DFT results

At the r2SCAN level, SrSiTeO6 (space group P312) shows a r2SCAN electronic dielectric constant of 3.14.